* MnNbRhSe4 (Cm, monoclinic): r2SCAN formation energy -0.77 eV per atom
* MgZr2S4 (P2/m, monoclinic): r2SCAN formation energy -1.74 eV per atom
* Y2Pd5Sn2 (P4/mmm, tetragonal): r2SCAN formation energy -0.75 eV per atom
* Sc2Pt3Si2 (Pbam): r2SCAN formation energy -1.27 eV per atom